At the TASK level, V_O near the a-La2O3/a-SiO2 interface (interface 1, depth 4.1 Å into a-La2O3, 4 lanthanum neighbors) (remark: one site in one model; shallow levels aren't counted; a nearby site is lower; a lower state of another sort isn't counted; a lower structure may be missing) shows an equilibrium charge state for EF = E_VBM of a-La2O3 of 2 e and a stable defect charge for the Fermi level at the bottom of the conduction band of amorphous La2O3 of 0.00 e.

According to HISS, V_O near the a-La2O3/a-HfO2 interface (within non-crystalline HfO2, 0.5 Å from interface no. 1) (remark: one site in one model; shallow levels aren't counted; a lower structure may be missing) has an equilibrium charge state for EF = E_VBM of a-La2O3 of 2 e and a stable defect charge for the Fermi level at the bottom of the conduction band of amorphous La2O3 of -2 e.